Calculated properties

compound, space group, system, functional, remark, energy of formation [eV]
AlBiMg2O6, R3, "V_O^{0} (site 2 of 2), 40-atom supercell, referenced to the pure elements", PBEsol+D3(BJ), doubtful: it includes the strain energy of another functional's geometry, 2.06
Mo3S5Se3Sn, P3m1, "Sn_S^{0} (site 1 of 5), 36-atom supercell, referenced to the pure elements", r2SCAN+D3(BJ), -, 3.10
RbSnCl2I, P-1, "neutral Cl vacancy, 30-atom cell, from the pure elements", DFT-r2SCAN, -, 2.88
CoRhScSi2, I-4m2, "Rh_Co^{0}, 25-atom supercell, referenced to the pure elements", WC, doubtful: it includes the strain energy of another functional's geometry, -0.63
InMg14Sn, P4/mmm, "V_Mg^{0} (site 1 of 5), 32-atom supercell, referenced to the pure elements", DFT-HSE06, doubtful: it includes the strain energy of another functional's geometry, 0.69
Ga5Al2As7, Imm2, "neutral As-on-Ga antisite (site 3 of 3), 28-atom cell, from the pure elements", DFT-HSE06, doubtful: it includes the strain energy of another functional's geometry, 2.45
AlIn3N4, Pm, "V_In^{0} (site 6 of 6), 32-atom supercell, referenced to the pure elements", DFT (LDA), doubtful: it includes the strain energy of another functional's geometry, 6.62
HfTa2Te8Zr, P-3m1, "Te_i^{0}, 36-atom supercell, referenced to the pure elements", HSE06+D3(BJ), doubtful: it includes the strain energy of another functional's geometry, 0.61
VHf2TaC4, R-3m, "neutral N interstitial, 32-atom cell, from the pure elements", DFT-PBEsol, -, 1.82
Br6K2SnSr, R3, "K_i^{0}, 30-atom supercell, referenced to the pure elements", PBEsol+D3(BJ), doubtful: it includes the strain energy of another functional's geometry, -0.61
SnGe13, Imm2, "neutral Ge vacancy (site 2 of 7), 28-atom cell, Ge-rich", DFT-HSE06, doubtful: it includes the strain energy of another functional's geometry, 2.22
Bi2In9Sn, P4/mmm, "V_In^{0} (site 2 of 4), 24-atom supercell, referenced to the pure elements", AM05, doubtful: it includes the strain energy of another functional's geometry, 0.42
Cu2ZnZr2, P4/mbm, "V_Zr^{0}, 30-atom supercell, referenced to the pure elements", SevenNet-l3i5 (machine-learned potential), -, 2.27
TiSn4S9Se, P1, "neutral S vacancy (site 5 of 9), 30-atom cell, from the pure elements", optB86b-vdW, doubtful: it includes the strain energy of another functional's geometry, 1.72
GaGe3Te4Y8, R-3m, "Ge_Te^{0} (site 2 of 2), 32-atom supercell, referenced to the pure elements", PET-OMat-S (machine-learned potential), -, 2.08
Al5BN3As3, P3m1, "neutral Al vacancy (site 5 of 5), 48-atom cell, from the pure elements", AM05, doubtful: it includes the strain energy of another functional's geometry, -0.37
Au3InPd2, Fddd, "Au_i^{0}, 36-atom supercell, referenced to the pure elements", GAM, doubtful: it includes the strain energy of another functional's geometry, 6.28
InGaBP3, Imm2, "neutral Ga-on-P antisite (next to 2 B), 30-atom cell, from the pure elements", DFT-r2SCAN, -, 0.73
manganese disulfide, Pm, "H_i^{0}, 24-atom simulation cell, Mn-rich chemical potentials", r2SCAN+rVV10, doubtful, 0.34
In3S8TiY3, R-3m, "H_i^{0}, 30-atom supercell, referenced to the pure elements", DFT (LDA), doubtful: it includes the strain energy of another functional's geometry, 0.93
AuCu3, P63/mmc, "V_Cu^{0}, 24-atom simulation cell, Au-rich chemical potentials", PET-OMat-S (machine-learned potential), -, 0.75
ZrNbRu2, P4/mmm, "neutral Nb-on-Ru antisite, 32-atom cell, from the pure elements", PET-OMAD-S (machine-learned potential), -, 0.35
Cu2MgRh, P4/mmm, "V_Cu^{0}, 32-atom supercell, referenced to the pure elements", optPBE-vdW, doubtful: it includes the strain energy of another functional's geometry, 1.15
N3Y4Zn, P63/mmc, "V_Y^{0} (6-fold site), 48-atom supercell, referenced to the pure elements", PET-MAD-S 1.6 (machine-learned potential), -, 4.22
CoFeTaTi, F-43m, "Ta_Co^{0}, 32-atom supercell, referenced to the pure elements", DFT-r2SCAN, -, 1.57
Cd5S7Zn2, Cm, "V_S^{0} (site 4 of 7), 28-atom supercell, referenced to the pure elements", DFT-r2SCAN, -, 2.89
AlTi2W, Fm-3m, "W_Al^{0}, 32-atom supercell, referenced to the pure elements", DFT-PBEsol, -, 1.16
Al4In2PSb5, P1, "In_Sb^{0} (site 3 of 5), 24-atom supercell, referenced to the pure elements", DFT-PBEsol, doubtful, 1.86
Sc4Pt3Ag, R-3m, "neutral Pt vacancy (14-fold site), 32-atom cell, from the pure elements", r2SCAN+SOC, doubtful: it includes the strain energy of another functional's geometry, 2.76
LaCo2BP, I4mm, "neutral B-on-P antisite, 25-atom cell, from the pure elements", AM05, doubtful: it includes the strain energy of another functional's geometry, 1.81
BiSc4Se2, P21/m, "V_Bi^{0}, 28-atom supercell, referenced to the pure elements", DFT-r2SCAN, -, 3.11
Cs3RbS2, P-4m2, "V_S^{0}, 24-atom supercell, referenced to the pure elements", DFT-PBEsol, -, 3.74